## GeCr2VSe2S4 (P1)
GGA-PBEsol results
mean S–neighbor distance (4 nearest neighbors): 2.427 Å